## K3Lu(PO4)2 (No. 147)
r²SCAN + SOC results
r2SCAN Eg w/ SOC: 5.79 eV